Calculated properties

- Sn2SrTe3 (P-3m1), (11-20) surface plane, 4.5 Å film: PBEsol CBM depth below vacuum 2.93 eV
- TiZr2SiO8 (Cmm2), bismuth-on-zirconium substitution (site 1 of 2), 1 in 8: r2SCAN M_tot per cell 1 μ_B, maximum spin magnetic moment on a single atom 0.155 μ_B